We ran HSE06 hybrid DFT on N on O's site next to Zr on Al's site in α-Al2O3 [R-3c] (in its lowest form at each charge) (remark: the supercell may bias an open shell's anisotropy; its two charges lie on unlike sites or axes; not checked against measurements) and found that its Fermi level above EV at which the stable charge state changes between +1 and 0, for a hydrostatic volume change of -1.5% is 2.123 eV, its Fermi level above EV at which the stable charge state changes between +1 and 0, for a hydrostatic volume change of +1.5% is 2.135 eV, its thermodynamic transition level ε(+1/0) relative to the valence band maximum under -2% biaxial strain in the (001) plane is 2.059 eV, its thermodynamic transition level ε(+1/0) relative to the valence band maximum under +2% biaxial strain in the (001) plane is 2.002 eV, its defect level E(+1/0) − Ev in the most stable orientation, uniaxially stressed along [100] to -1% strain is 2.120 eV and its defect level E(+1/0) − Ev in the most stable orientation, uniaxially stressed along [100] to +1% strain is 2.119 eV.